According to DFT-PBEsol, YOs3Pb2 in P6/mmm (at 3 GPa) has a mean density of states in a window of roughly ±0.2 eV centred on EF of 1.380 states/eV per atom.

According to DFT-PBEsol, TaVRe in Imma, no. 74 (+2% strain along the [001] axis, no transverse cell relaxation) has a mean density of states in a window of roughly ±0.2 eV centred on EF of 0.924 states/eV per atom, an energy relative to the unstrained structure of 6.590 meV/atom and a σ (uniaxial, tension positive) of 6.834 GPa.

According to WC, TaTi3Si4 in Pmmm (+2.4% biaxial strain in the (100) plane) has a mean density of states in a window of roughly ±0.2 eV centred on EF of 0.601 states/eV per atom.

At the MS2 level, ZrAlCSi in R3m, no. 160 shows a mean density of states in a window of roughly ±0.2 eV centred on EF of 0.396 states/eV per atom and a mean Fermi speed of 4.809 10⁵ m/s.

According to DFT-PBE, HfTaC2 in R-3m, no. 166 (uniaxially strained by +2.4% along [1-100]) has a mean density of states in a window of roughly ±0.2 eV centred on EF of 0.281 states/eV per atom, a mean Fermi speed of 7.298 10⁵ m/s, an energy relative to the unstrained structure of 9.751 meV/atom and a σ (uniaxial, tension positive) of 10.95 GPa.

According to DFT-PBE, ScIrSi3 in I4mm (on the lattice of LaIrSi3) has a mean density of states in a window of roughly ±0.2 eV centred on EF of 0.311 states/eV per atom.

According to DFT-r2SCAN, TaW2 in Fmmm, no. 69 has a mean density of states in a window of roughly ±0.2 eV centred on EF of 0.453 states/eV per atom and a mean Fermi speed of 7.469 10⁵ m/s.

At the GFN1-xTB (tight binding) level, NbMoS4 in R3m, no. 160 (+1.6% strain along the [1-100] axis, no transverse cell relaxation) shows a mean density of states in a window of roughly ±0.2 eV centred on EF of 0.759 states/eV per atom, an energy relative to the unstrained structure of 1.865 meV/atom and a σ (uniaxial, tension positive) of 2.022 GPa.

According to rev-vdW-DF2, CdGe2SnTe5 in P3m1, no. 156 (at the lattice parameters of ZnGe2SnTe5) has a mean density of states in a window of roughly ±0.2 eV centred on EF of 0.572 states/eV per atom.

According to DFT (LDA), molybdenum monocarbide in P63/mmc, no. 194 has a mean density of states in a window of roughly ±0.2 eV centred on EF of 0.392 states/eV per atom.

At the rSCAN level, Pt4TiSi3 in Pm (-2.4% biaxial strain in the (010) plane) shows a mean density of states in a window of roughly ±0.2 eV centred on EF of 0.362 states/eV per atom.

According to DFT-PBE, Sn3Ge in C2/m has a mean density of states in a window of roughly ±0.2 eV centred on EF of 0.474 states/eV per atom.

At the DFT (LDA) level, TiVO4 in I-4m2 (started as Imm2) shows a mean density of states in a window of roughly ±0.2 eV centred on EF of 0.533 states/eV per atom, a spin polarization P close to the Fermi level of 83.35 % and a largest local spin magnetic moment μ_spin of 0.788 μB.

At the DFT-PBE level, Sr2TiRuO6 in P4/mmm shows a mean density of states in a window of roughly ±0.2 eV centred on EF of 0.342 states/eV per atom.

According to DFT-PBEsol, Co3Pt2Cu3 in P4mm has a mean density of states in a window of roughly ±0.2 eV centred on EF of 0.893 states/eV per atom, a spin polarization P close to the Fermi level of -54.04 % and a largest local spin magnetic moment μ_spin of 1.715 μB.

At the DFT-PBE level, Ta4C5 in I4/m (+1% biaxial strain in the (001) plane) shows a mean density of states in a window of roughly ±0.2 eV centred on EF of 0.367 states/eV per atom, an energy relative to the unstrained structure of 3.724 meV/atom and a mean in-plane stress σ∥ (positive = tensile) of 4.793 GPa.

According to DFT-r2SCAN, SrPb in Cmcm has a mean density of states in a window of roughly ±0.2 eV centred on EF of 0.356 states/eV per atom.

According to DFT (LDA), monoclinic tantalum ditelluride in C2/m, no. 12 (-0.5% equibiaxial strain in (001)) has a mean density of states in a window of roughly ±0.2 eV centred on EF of 0.383 states/eV per atom.

According to DFT-PBEsol, Hf4N3 in I4/mmm (-1.5% uniaxial strain along [001]) has a mean density of states in a window of roughly ±0.2 eV centred on EF of 0.439 states/eV per atom, an energy relative to the unstrained structure of 3.772 meV/atom and a σ (uniaxial, tension positive) of -5.925 GPa.

At the rev-vdW-DF2 level, Ag2SnWS6 in R3, no. 146 (remark: doubtful) shows a mean density of states in a window of roughly ±0.2 eV centred on EF of 0.314 states/eV per atom.

At the DFT-PBE level, FeNiB in Fmmm, no. 69 (-1% equibiaxial strain in (010)) shows a mean density of states in a window of roughly ±0.2 eV centred on EF of 0.798 states/eV per atom, a spin polarization P close to the Fermi level of -13.94 %, a largest local spin magnetic moment μ_spin of 1.795 μB, an energy relative to the unstrained structure of 2.807 meV/atom and a mean in-plane stress σ∥ (positive = tensile) of -4.574 GPa.

At the DFT-PBEsol level, IrCo2 in P-3m1, no. 164 (pressure: 20 GPa) (remark: not the ground state) shows a mean density of states in a window of roughly ±0.2 eV centred on EF of 1.301 states/eV per atom, a mean Fermi speed of 3.282 10⁵ m/s, a spin polarization P close to the Fermi level of -11.97 % and a largest local spin magnetic moment μ_spin of 1.442 μB.

At the DFT-PBEsol level, ZnAg2Sn in Fm-3m, no. 225 shows a mean density of states in a window of roughly ±0.2 eV centred on EF of 0.327 states/eV per atom and a mean Fermi speed of 11.00 10⁵ m/s.

According to revTPSS, PbSiC2 in Pmm2, no. 25 (pressure: 1 GPa) has a mean density of states in a window of roughly ±0.2 eV centred on EF of 0.303 states/eV per atom and a mean Fermi speed of 8.279 10⁵ m/s.

At the DFT (LDA) level, MgAgB2 in P-6m2, no. 187 (pressure: 6 GPa) shows a mean density of states in a window of roughly ±0.2 eV centred on EF of 0.292 states/eV per atom and a mean Fermi speed of 7.676 10⁵ m/s.

At the optB88-vdW level, IrRhCo2 in Cm (-1% uniaxial strain along [010]) shows a mean density of states in a window of roughly ±0.2 eV centred on EF of 1.461 states/eV per atom, a mean Fermi speed of 3.121 10⁵ m/s, a spin polarization P close to the Fermi level of -2.07 % and a largest local spin magnetic moment μ_spin of 1.012 μB.

At the TPSS level, AuBiPF in P3m1, no. 156 shows a mean density of states in a window of roughly ±0.2 eV centred on EF of 0.500 states/eV per atom and a mean Fermi speed of 5.430 10⁵ m/s.

At the vdW-DF-cx level, Fe3Ni4Hg in Pmmm, no. 47 (-0.8% equibiaxial strain in (001)) shows a mean density of states in a window of roughly ±0.2 eV centred on EF of 0.815 states/eV per atom, a spin polarization P close to the Fermi level of -55.41 % and a largest local spin magnetic moment μ_spin of 2.828 μB.

According to rev-vdW-DF2, CuReS2Se2 in P3m1, no. 156 has a mean density of states in a window of roughly ±0.2 eV centred on EF of 0.851 states/eV per atom.

According to DFT-PBE, Mn2PtNi5 in Pmmm, no. 47 has a mean density of states in a window of roughly ±0.2 eV centred on EF of 1.034 states/eV per atom, a spin polarization P close to the Fermi level of 13.95 % and a largest local spin magnetic moment μ_spin of 3.140 μB.

At the DFT-PBEsol level, Li2TaOsO6 in R3 shows a mean density of states in a window of roughly ±0.2 eV centred on EF of 0.309 states/eV per atom, a spin polarization P close to the Fermi level of 35.77 % and a largest local spin magnetic moment μ_spin of 1.710 μB.

According to DFT-r2SCAN, hafnium disilicide in Fddd, no. 70 has a mean density of states in a window of roughly ±0.2 eV centred on EF of 0.282 states/eV per atom.